DFT results

[HSE06 hybrid DFT] Rb2In2SeS3 (Pm): energy of mixing from RbInS2 and RbInSe2 in the R-3m structure = 7.099 meV/atom
[DFT (PBEsol)] Rb2In2Se3S (Pm): energy of mixing from RbInS2 and RbInSe2 in the R-3m structure = 6.507 meV/atom